Simulation summary

Formula, Space group, Theory, Result
tetragonal Ag2AsMnS4, I-4, DFT (r2SCAN), states at the Fermi level per eV per atom of its element (Ag 4d) 0.005; states at the Fermi level per eV per atom of its element (Mn 3d) 0.015; states at the Fermi level per eV per atom of its element (As 4s) 0.026; states at the Fermi level per eV per atom of its element (As 4p) 0.001; states at the Fermi level per eV per atom of its element (S 3p) 0.023
orthorhombic Hf2NNi, Cmcm, DFT (r2SCAN), states at the Fermi level per eV per atom of its element (Hf 5d) 0.55; states at the Fermi level per eV per atom of its element (Ni 3d) 0.34; states at the Fermi level per eV per atom of its element (N 2p) 0.098
monoclinic Cr5KTe8, C2/m, r2SCAN+rVV10, states at the Fermi level per eV per atom of its element (Cr 3d) 0.27; states at the Fermi level per eV per atom of its element (Te 5s) 0.014; states at the Fermi level per eV per atom of its element (Te 5p) 0.23
tetragonal Cu2InPd5, I4/mmm, DFT (r2SCAN), states at the Fermi level per eV per atom of its element (Pd 4d) 0.57; states at the Fermi level per eV per atom of its element (Cu 3d) 0.18; states at the Fermi level per eV per atom of its element (In 5s) 0.10; states at the Fermi level per eV per atom of its element (In 5p) 0.28
monoclinic Ag3BaMg9, C2/m, DFT (r2SCAN), states at the Fermi level per eV per atom of its element (Ba 5d) 1.65; states at the Fermi level per eV per atom of its element (Ag 4d) 0.035
V4Rh3Ir2, C2/m, DFT (r2SCAN), states at the Fermi level per eV per atom of its element (V 3d) 1.04; states at the Fermi level per eV per atom of its element (Rh 4d) 0.44; states at the Fermi level per eV per atom of its element (Ir 5d) 0.37
SrY3(BO3)4, R32, DFT (r2SCAN), states at the Fermi level per eV per atom of its element (Sr 4d) 0.069; states at the Fermi level per eV per atom of its element (Y 4d) 0.067; states at the Fermi level per eV per atom of its element (B 2p) 0.008; states at the Fermi level per eV per atom of its element (O 2p) 0.72
Ni3Sn-type La3Al, P63/mmc, DFT (r2SCAN), states at the Fermi level per eV per atom of its element (La 5d) 1.12; states at the Fermi level per eV per atom of its element (La 4f) 0.15; states at the Fermi level per eV per atom of its element (Al 3p) 0.32
monoclinic InMg8Pd2, C2/m, DFT (r2SCAN), states at the Fermi level per eV per atom of its element (Pd 4d) 0.066; states at the Fermi level per eV per atom of its element (In 5s) 0.068; states at the Fermi level per eV per atom of its element (In 5p) 0.52
trigonal CeMg2P2, P-3m1, DFT (r2SCAN), states at the Fermi level per eV per atom of its element (Ce 5d) 0.94; states at the Fermi level per eV per atom of its element (Ce 4f) 0.68; states at the Fermi level per eV per atom of its element (P 3p) 0.076
rhombohedral Al4C5Zr2, R-3m, DFT (r2SCAN), states at the Fermi level per eV per atom of its element (Zr 4d) 0.18; states at the Fermi level per eV per atom of its element (Al 3p) 0.016; states at the Fermi level per eV per atom of its element (C 2p) 0.28
orthorhombic CrMo5V2, Pbam, DFT (r2SCAN), states at the Fermi level per eV per atom of its element (V 3d) 0.40; states at the Fermi level per eV per atom of its element (Mo 4d) 0.32; states at the Fermi level per eV per atom of its element (Cr 3d) 0.50